{"compound": "tetragonal MoB", "method": "optPBE-vdW", "near-Fermi-level density of states (DOS, window half-width ≈ 0.2 eV) [states/eV per atom]": 0.346}
{"compound": "Rh₅Au", "space_group": "P4/mmm", "method": "AM05", "near-Fermi-level density of states (DOS, window half-width ≈ 0.2 eV) [states/eV per atom]": 1.353}
{"compound": "Zr₂AuIn₃", "space_group": "R3̄m", "system": "in the Zr₂AuAl₃ lattice", "method": "SOGGA11", "near-Fermi-level density of states (DOS, window half-width ≈ 0.2 eV) [states/eV per atom]": 0.432}
{"compound": "L21 TiPd₂Al", "method": "LDA", "near-Fermi-level density of states (DOS, window half-width ≈ 0.2 eV) [states/eV per atom]": 0.853, "mean carrier speed at the Fermi energy [10⁵ m/s]": 3.006}
{"compound": "Mg₄Pt₂PdAg", "space_group": "R3̄m", "method": "r²SCAN", "near-Fermi-level density of states (DOS, window half-width ≈ 0.2 eV) [states/eV per atom]": 0.313, "isotropic shear modulus μ (Hill approximation) [GPa]": 31.49, "E_Hill [GPa]": 86.11, "C11 [GPa]": 179.3, "C12 [GPa]": 82.46, "C13 [GPa]": 63.09}
{"compound": "BaBiF₆", "space_group": "R3̄m", "system": "pressure: 8 GPa", "method": "OFR2", "near-Fermi-level density of states (DOS, window half-width ≈ 0.2 eV) [states/eV per atom]": 0.369}
{"compound": "Zr2InTe4", "space_group": "P2/m", "method": "optB88-vdW", "near-Fermi-level density of states (DOS, window half-width ≈ 0.2 eV) [states/eV per atom]": 0.459}
{"compound": "W₂Ti", "space_group": "Cmcm", "system": "in the W₂Mo lattice", "method": "PBEsol", "near-Fermi-level density of states (DOS, window half-width ≈ 0.2 eV) [states/eV per atom]": 0.881}